DFT results

Formula, Space group, Theory, Remark, Pugh's ratio B/G, P-wave velocity VP [km s⁻¹], Speed of sound (transverse waves) [km s⁻¹], Debye sound velocity vD [km s⁻¹], ΘD [K], Minimum phonon thermal conductivity [W/m·K]
Sc7GaS5, Cmcm, DFT (r2SCAN), "metallic, and in good metals electrons carry most of the heat", 1.81, 6.74, 3.80, 4.23, 475, 1.1
EuFe4Al8, I4/mmm, DFT (r2SCAN), "metallic, and in good metals electrons carry most of the heat", 1.29, 6.49, 4.01, 4.42, 535, 1.3